Q: What does DFT-PBEsol give for tetragonal Cd$_{2}$NF [I4$_{1}$/amd, #141]?
A: The density of states within about 0.2 eV of the Fermi level is 0.101 states/eV per atom.

Task: estimate the LAK result for tetragonal La$_{2}$CoNiCu$_{2}$Si$_{4}$ [P4mm, #99] (remark: doubtful).
Answer: density of states within about 0.2 eV of the Fermi level 0.487 states/eV per atom

Q: What does LDA (VWN) give for TiCuSi [P63/mmc]?
A: The density of states within about 0.2 eV of the Fermi level is 0.431 states/eV per atom.

Task: estimate the TASK result for LiScTaCoCu2Al3 [Pm].
Answer: density of states within about 0.2 eV of the Fermi level 0.591 states/eV per atom

Task: estimate the r2SCAN+rVV10 result for tetragonal VMoPt$_{8}$ [P4/m, #83].
Answer: density of states within about 0.2 eV of the Fermi level 1.031 states/eV per atom

Task: estimate the DFT-r2SCAN result for TaCr3Al2C2 [P3m1].
Answer: density of states within about 0.2 eV of the Fermi level 0.658 states/eV per atom, shear modulus (Hill average) 140.5 GPa, Young's modulus (Hill average) 341.6 GPa, elastic constant C11 381.7 GPa, elastic constant C12 96.25 GPa and elastic constant C13 122.5 GPa

Task: estimate the DFT-r2SCAN result for D03 Cu$_{3}$Al (+1.5% biaxial strain in the (110) plane, other dimensions held).
Answer: density of states within about 0.2 eV of the Fermi level 0.259 states/eV per atom, mean Fermi velocity 12.20 10⁵ m/s, energy relative to the unstrained cell 5.470 meV/atom and mean in-plane stress, positive in tension 5.025 GPa

Q: What does DFT-r2SCAN give for tetragonal CoCuAl$_{2}$ [I4/mmm, #139] (+2% uniaxial strain along [110])?
A: The density of states within about 0.2 eV of the Fermi level is 0.469 states/eV per atom, the energy relative to the unstrained cell is 1.857 meV/atom and the uniaxial stress, positive in tension is 2.238 GPa.